Simulation summary

formula, space group, system, method, remark, result
CoPtO4, I41md, "Fe_Co, 1 in 4", HSE06, doubtful, substitution energy E_sub -0.79 eV
Cd4ZnSe2Te3, R3m, -, Stillinger-Weber (force field), -, bulk modulus 49 GPa
PtNiCu6, C2/m, "neutral Ni_Pt, 32-atom cell", PBEsol, -, D(E) averaged from about 0.4 eV below to about 0.4 eV above EF 0.584 states/eV per atom
Ti2AlN, P63/mmc, "Si substituting for Al, 12.5% Si", HSE06, -, D(E) averaged from about 0.4 eV below to about 0.4 eV above EF 0.330 states/eV per atom